First-principles data

Formula	System	Theory	Remark	Result
a free-standing (112) film of 6 cation layers cut from anatase (I41/amd) TiO2	with 2 H2O taken up on each face per 29 Å² cell	PBEsol on r2SCAN+rVV10 geometries	not checked against measurements; sensitive to the arrangement of H	abs. face-to-face vacuum-level offset 0.01 eV
bare Co(0001)	ordered monolayer of the thiol C4H10S (R-SH → RS* + ½ H2, R = butyl), 3.81 molecules per nm², 1 per cell	rev-vdW-DF2	not checked against measurements	energy of reaction per attached molecule starting from the unfunctionalised substrate and the gas (negative if downhill) -1.99 eV; SAM formation energy per area vs the unfunctionalized surface and gas-phase precursor (favorable when negative) -7.6 eV/nm²; surface work function prior to functionalisation 5.23 eV